{"formula": "α-quartz SiO2(0001) with 9.7 F per nm²", "case": "etch step (*O)2SiF2 + CF4(g) → (*O)SiF3 + *OCF3 (CF4 breaking the Si-O back bond), 1.44 nm² cell", "xc": "r2SCAN+rVV10", "zero-point vibrational energy (ZPVE) correction to the barrier height from the adsorbed state [eV]": 0.00, "ZPE correction to ETS (referenced to the separated reactants) [eV]": 0.01, "zero-point contribution to the adsorption energy of the reactant [eV]": 0.01, "ZPE correction to ΔE_rxn (product relative to separated reactants) [eV]": 0.04}
{"formula": "2×1-reconstructed Si0.5Ge0.5(100) surface, one H per dimer atom", "case": "etch step Cl2(g) → Cl (on a further Ge) + Cl (on a further Si), with the surface's Si-Ge parted (the first reaction of Cl2 near the Si-Ge dimer bond of (*Ge)2(*GeH)SiH), site with one Ge atom initially bonded to one H (1.54 Å) and three Si (2.40, 2.41, 2.44 Å), 1.22 nm² surface cell", "xc": "r2SCAN+rVV10", "remark": "one random arrangement of the alloy", "ΔE_ZPE for the barrier measured from the adsorbed state [eV]": 0.00, "ZPE(TS) − ZPE(separated reactants) [eV]": 0.01, "zero-point energy contribution to the adsorption energy prior to reaction [eV]": 0.02, "ZPVE correction to ΔE_rxn (product relative to separated reactants) [eV]": 0.03}